DFT results

Formula	Symmetry	Functional	Remark	ΔH_f [eV/atom]
BiNO2F6	Cmmm, #65	rVV10	-	-1.4
aluminum orthotantalate	F-43m, #216	DFT-HSE06	-	-3.0
C5Ge4Si3	P3m1, #156	vdW-DF-cx	doubtful: it includes the strain energy of another functional's geometry	0.6
Zr4GeSi	I422	rev-vdW-DF2	-	-0.7
BeZn3S4	P-4m2, #115	DFT-r2SCAN	-	-1.0
ordered Sc0.5In0.5N	P4/nmm, #129	MACE-MPA-0+D3(BJ) (machine-learned potential)	-	-1.0
YGa2AlN4	Pmm2, #25	RPA@r2SCAN	-	-1.0
Li2CdI4	Cmmm, #65	DFT-r2SCAN	-	-1.2
Zn5HgS2Te4	P3m1	DFT-HSE06	-	-0.6
BaY3Al8	P3m1, #156	SCAN	doubtful: it includes the strain energy of another functional's geometry	-0.4
Na2MnSnI6	R3, #146	DFT-PBEsol	-	-0.9
PbSiGe6	I-4, #82	DFT-r2SCAN	-	0.1
Ba3CaRu2O9	P-3m1	SCAN	doubtful: it includes the strain energy of another functional's geometry	-2.4
YSc3C2S2	P3m1, #156	DFT (LDA)	doubtful: it includes the strain energy of another functional's geometry	-1.4
ordered Ga0.2Sc0.4In0.4N	C2/m, #12	DFT-PBEsol	-	-0.8
TaMo3N4	P-3m1	DFT-r2SCAN	-	-0.6
TaTi3C2	Pm, #6	PET-OMat-S (machine-learned potential)	-	-0.6
HfSn2	Cmcm, #63	DFT (LDA)	-	-0.3
Na2PbBr4	Cmmm, #65	DFT (LDA)	doubtful: it includes the strain energy of another functional's geometry	-1.5
Au2SnSTe2	P3m1, #156	SG4	-	-0.1
Ba5SnS6	C2/m, #12	SCAN	doubtful: it includes the strain energy of another functional's geometry	-2.1
ordered Hf0.5Zr0.5RuAs	P-4m2, #115	DFT-PBEsol	-	-0.5
Mg2VN3	C2/c, #15	rev-vdW-DF2	doubtful: it includes the strain energy of another functional's geometry	-1.1
Hf4InGeN2	P-6m2	BEEF-vdW	-	-1.0